Q: What does PET-MAD-S 1.6 (machine-learned potential) give for monoclinic Pt5S4 (P21/c)?
A: The bulk elastic modulus is 153 GPa.

Q: What does PBEsol give for tungsten substituting for cobalt (W_Co) in cubic TiCo (Pm-3m) (1/16 substitution) (remark: doubtful)?
A: The net spin magnetization integrated over the cell is 9.686 Bohr magnetons.